Computed values

formula	space group	system	method	remark	result
(10-11)-oriented V4C3 surface	R-3m, rhombohedral	10.0 Å film	PBEsol	-	E_surf 3.80 J m⁻²
Al6Ni5Pt	P4/mmm, tetragonal	neutral missing Al atom (V_Al) (site 3 of 3), 48-atom cell	PBEsol	-	D(E) averaged from about 0.4 eV below to about 0.4 eV above EF 0.447 states/eV per atom
(100)-oriented Cu3Au2Pt2 surface	P-1, triclinic	8.1 Å film	LDA	-	D(E) averaged from about 0.2 eV below to about 0.2 eV above EF 0.561 states/eV per atom
TaRu3Al2	P4/mmm	(110) surface, 6.5 Å film	r²SCAN	-	E_surf 2.66 J m⁻²
Ba4Sb3	I-43d, cubic	Sr on the Ba site (Sr_Ba), 1 in 16	MS-B86bl	-	energy of substitution 0.16 eV
Mo2NbTa4C7	Cm, monoclinic	Cr on the Mo site (Cr_Mo) (site 1 of 2), 1 in 6	r²SCAN	-	energy of substitution -0.14 eV
D019 Fe3Ge	P63/mmc	(10-11) surface, 12.0 Å film	PBEsol	-	work function 4.37 eV
La4O	Pm-3m, cubic	-	PBEsol	-	bulk elastic modulus 51 GPa
Ga2MnS3Te	P1, triclinic	neutral Ga-on-Te antisite defect (Ga_Te), 35-atom cell, from the pure elements	MACE-MPA-0 (machine-learned potential)	-	defect formation energy 1.58 eV
(10-10)-oriented Y2Mg6Ca surface	P6/mmm, hexagonal	15.6 Å film	rVV10	-	D(E) averaged from about 0.2 eV below to about 0.2 eV above EF 1.158 states/eV per atom
Ni2PdPt3Fe6	P4/mmm, tetragonal	Cr on the Fe site (Cr_Fe) (site 1 of 3), 16.7% Cr	WC	-	D(E) averaged from about 0.4 eV below to about 0.4 eV above EF 0.904 states/eV per atom; spin polarisation near the Fermi level -27.13 %; total spin magnetic moment of the cell 16.27 Bohr magnetons; maximum spin magnetic moment on a single atom 2.827 Bohr magnetons
D88 pentatitanium trisilicide	-	Cr on the Ti site (Cr_Ti) (15-fold site), 1 in 20	HSE06	doubtful	total spin magnetic moment of the cell 2.642 Bohr magnetons
ScYSi	I4/mmm, tetragonal	-	SevenNet-l3i5 (machine-learned potential)	-	VRH shear modulus G 31.17 GPa; Hill Young's modulus EH 82.39 GPa; elastic tensor component C11 99.33 GPa; elastic tensor component C12 68.51 GPa; elastic tensor component C13 51.97 GPa; elastic tensor component C33 154.1 GPa
Mg4CsAs3	P4/mmm, tetragonal	Ge on the As site (Ge_As) (8-fold site), 1 in 12	HSE06	doubtful: it includes the strain energy of another functional's geometry	energy of substitution 2.26 eV
Sc8P3S4	C2/m, monoclinic	neutral missing S atom (V_S) (site 2 of 3), 30-atom cell	LDA	-	D(E) averaged from about 0.4 eV below to about 0.4 eV above EF 0.500 states/eV per atom
(11-20)-oriented FeVSb surface	P63/mmc, hexagonal	8.7 Å film	PBEsol	doubtful	E_surf 1.17 J m⁻²